Crystal; Case; Method; Remark; Result
α-cristobalite SiO2(101) with 4.9 Q³ silanols/nm²; "C atom (in C5H9N2, which has no bond to the surface; bonded to H and 2 N) of reacted 1,3-dimethylimidazol-2-ylidene (turned into C5H9N2 (with H from the slab, with no bond to the surface)), 0.61 nm⁻² coverage"; PBEsol ΔSCF on r2SCAN+rVV10 geometries; "its lab check passed, but had no case like this; other products may be lower"; C 1s XPS binding energy referred to the vacuum level of the surface before adsorption and calibrated to a single measured peak 292.91 eV
uncovered (0001) face of ruthenium; "C atom (in C8H10ORu; bonded to 3 H and C) of reacted RuCpEt(CO)2 (split into C8H10ORu (on Ru) and CO (on Ru)), 0.99 nm⁻² coverage"; PBEsol ΔSCF on r2SCAN+rVV10 geometries; "its lab check passed, but had no case like this; other products may be lower"; Fermi-referenced C 1s XPS binding energy calibrated to a single measured peak 284.37 eV